Crystal  Functional  Remark  Schottky barrier height for electrons [eV]  Schottky barrier height for holes [eV]
α-Ga (111) contact on cubic CdSe (110)  r²SCAN+rVV10 with HSE06 band edges  this method failed a lab check: a barrier's change between two metals on one substrate  0.203  1.19
Cu3Au-type VIr3 (110) contact on loellingite FeAs2 (010), fit 2  r²SCAN+rVV10 with HSE06 band edges  this method failed a lab check: a barrier's change between two metals on one substrate  0.394  0.930
C49 ZrSi2 (010) contact on cubic HfO2 (111)  r²SCAN+rVV10 with HSE06 band edges  this method failed a lab check: a barrier's change between two metals on one substrate  1.54  3.89
face-centered cubic Al (100) contact on cubic MgTe2 (100)  r²SCAN+rVV10 with HSE06 band edges  this method failed a lab check: a barrier's change between two metals on one substrate  1.27  0.474